Computed values

HSE06-D3(BJ)//r²SCAN+rVV10 with a ωB97M-V cluster correction gives the etch step (*O)Si(OH)3 + H2O(g) + H2O(g) → *OH + H2O(g) + Si(OH)4(g) (H2O breaking the last Si-O back bond, with a second H2O as the proton's relay; once the site has reacted with 2 H2O) on amorphous SiO₂ surface bearing 4.1 OH per square nanometer (at the Si atom initially coordinated to four O atoms at 1.62, 1.63, 1.63 and 1.63 Å, breaking the 1.63 Å bond, 1.45 nm² supercell) (remark: r2SCAN+rVV10 missed its lab check on barriers; one patch of a glass that a learned potential made; one site of one small amorphous model; the saddle may be that of another motion; the surface is metastable, as it has a lower form) an activation barrier (from the adsorbed state) of 1.75 eV, a transition-state energy (relative to the separated reactants) of 0.43 eV, a reverse barrier (from the adsorbed products) of 1.29 eV and an overall barrier (largest rise from any state to a later one, desorption included) of 2.12 eV. HSE06-D3(BJ)//r²SCAN+rVV10 gives the reaction N-Ti(NMe2)3* + N2H4 → N-Ti(NMe2)2(NHNH2)* + HNMe2 (co-reactant's ligand exchange; following N-H* + Ti(NMe2)4 → N-Ti(NMe2)3* + HNMe2; the grafted Ti is bonded to one NH of the surface) on β-Si3N4(0001) with 6.0 NH2 and 6.0 NH per nm² (1.50 nm² cell) (remark: r2SCAN+rVV10 missed its lab check on barriers) an activation barrier (from the adsorbed state) of 0.96 eV, a transition-state energy (relative to the separated reactants) of 0.39 eV, a reverse barrier (from the adsorbed products) of 0.28 eV and an overall barrier (largest rise from any state to a later one, desorption included) of 0.96 eV. HSE06-D3(BJ)//r²SCAN+rVV10 with a ωB97M-V cluster correction gives the reaction NH3(g) → NH2* + H* (dissociative adsorption) at the two atoms of one dimer (bare Ge and bare Ge) on Ge(001)-(2×1) with all other surface sites capped by Cl (2.56 nm² supercell) (remark: r2SCAN+rVV10 missed its lab check on barriers) an activation barrier (from the adsorbed state) of 1.93 eV, a transition-state energy (relative to the separated reactants) of 0.04 eV and a reverse barrier of 1.34 eV. HSE06-D3(BJ)//r²SCAN+rVV10 with a ωB97M-V cluster correction predicts that the etch step (*Si)2(*SiH)SiH + Br(g) → (*Si)2(*SiH)Si• + HBr(g) (Br• taking H) on Si(100)(2×1) with two H atoms per dimer (one on each Si) (cell area 1.18 nm²) (remark: r2SCAN+rVV10 missed its lab check on barriers; a barrierless path may exist; a lower path may exist; semilocal DFT tends to lower or remove radicals' barriers; the saddle may be that of another motion) has an activation barrier (from the start of the path) of -0.01 eV.